DFT results

Al5V [P6_322]
functional: DFT-r2SCAN
EFG V_zz (V): 2.75 ×10²¹ V/m²
V-site field-gradient asymmetry parameter: 0.18
unsigned quadrupole coupling constant (QCC) of V: 3.45 MHz
highest V NQR frequency: 0.738 MHz

Ga6IrBa2 [P-3m1]
functional: DFT-r2SCAN
Fermi-level DOS including spin-orbit effects: 0.39 per eV per atom

Gd2GeWO8 [I-4]
functional: DFT-r2SCAN
energy above hull (E_hull): 0.0 meV/atom
cohesive energy: 6.47 eV atom⁻¹
mass density: 7.83 g/cm3
formation energy per atom including spin-orbit coupling: -2.916 eV atom⁻¹

ZnSiAsP [Cc]
functional: DFT-r2SCAN
K/μ: 1.57
longitudinal wave velocity: 6.18 km/s
v_t: 3.63 km/s
average speed of sound: 4.02 km/s
characteristic Debye temperature Θ: 440 K
glass limit of κ_lat: 1.0 W m-1 K-1